Computed values

MgZnCd2Te4 in Cm (+3% biaxial strain in the (010) plane) was studied in r²SCAN (remark: doubtful), where its relative permittivity εr (electronic contribution, averaged over directions) equals 6.942 and its orientationally averaged refractive index in the long-wavelength limit equals 2.635.